Calculated properties

CoPt8 (space group I4/mmm), at a pressure of 10 GPa
functional: r2SCAN meta-GGA
calculated band gap: 0.0 eV

Na3ZnF6 (space group R3)
functional: DFT (PBEsol)
shear modulus (Hill average): 17.73 GPa
Young's modulus (Hill average): 47.03 GPa
elastic constant C11: 76.86 GPa
elastic constant C12: 41.23 GPa
elastic constant C13: 32.34 GPa
elastic constant C33: 52.07 GPa

K2Al2Se3Te (space group C2), on the lattice of Ag2Al2Se3Te
functional: r2SCAN meta-GGA
remark: without LO-TO splitting
top optical phonon: 427 cm-1

Cd2Hg2ZnSe5 (space group R3m), +2.4% biaxial strain in the (10-10) plane
functional: DFT (PBEsol)
calculated band gap: 0.0 eV